Calculated properties

1. Sc3Ni2Ga (space group P4/mmm), (101) surface, 12.0 Å film: DFT (PBEsol) electronic density of states near the Fermi level (within about 0.2 eV) 0.664 states/eV per atom
2. Na₄TlI₅ (space group #71), (010) surface plane, 6.6 Å thin film: hybrid DFT (HSE06) IP 6.30 eV
3. Ti₂RhSi₂ (space group #12): DFT (PBEsol) formation enthalpy -0.90 eV per atom
4. Ta₅Mo₄ (space group #139), (100) surface plane, 19.3 Å thin film: MS0 (remark: doubtful: it includes the strain energy of another functional's geometry) surface energy γ 3.61 J/m²
5. Sr₂CaWN₄ (space group #31), W-site Nb, 1 out of 4: DFT (r2SCAN) (remark: doubtful) energy of substitution 1.09 eV
6. SrRhGeSi2 (space group I4mm), neutral Rh vacancy, 25-atom cell: DFT (r2SCAN) electronic density of states near the Fermi level (within about 0.4 eV) 0.351 states/eV per atom
7. Ti4FeRh (space group P4/mmm), (101) surface, 5.7 Å film: r²SCAN+rVV10 (remark: doubtful: it includes the strain energy of another functional's geometry) surface energy γ 2.69 J/m²
8. Mn₃Sn (space group #194), (101̄0) surface plane, 9.3 Å thin film: hybrid DFT (HSE06) (remark: doubtful: it includes the strain energy of another functional's geometry) surface energy γ 0.91 J/m²
9. Ca₂FeIrO₆ (space group #12), neutral O vacancy (3-fold site), 40-atom supercell: r²SCAN+rVV10 (remark: not the ground state; doubtful) electronic density of states near the Fermi level (within about 0.4 eV) 0.314 states/eV per atom, DOS spin polarization near E_F -12.98 %, net spin magnetisation per cell 21.99 μ_B, largest on-site spin moment 3.922 μ_B
10. Pb₃SnS₂Se₂ (space group #65), neutral Se vacancy, 32-atom supercell, referenced to the pure elements: hybrid DFT (HSE06) (remark: doubtful: it includes the strain energy of another functional's geometry) E_form 2.24 eV
11. NaCd4P3 (space group R-3m), (11-20) surface, 10.8 Å film: TM (remark: doubtful: it includes the strain energy of another functional's geometry) surface energy γ 0.65 J/m²
12. Sc3CuAl2, (101) film, about 12 Å thick ({310} on the underlying cubic axes), with In for the outermost Al: DFT (r2SCAN) vacuum work function 3.54 eV
13. AgCuAl₆ (space group #225), Cu-site Mn, 1 out of 4: DFT (r2SCAN) (remark: doubtful) DOS spin polarization near E_F -0.92 %
14. KTaO₃ (space group #15), (001) surface plane, 10.5 Å thin film: r²SCAN+D3(BJ)-ATM (remark: doubtful: it includes the strain energy of another functional's geometry) surface energy γ 0.76 J/m²
15. Y₆CoBi₂ (space group #189): DFT (r2SCAN) calculated band gap E_g 0.00 eV
16. Cs₃H₂F (space group #164), neutral Cs vacancy (next to 3 F and 3 H), 24-atom supercell, referenced to the pure elements: DFT (PBEsol) E_form 2.77 eV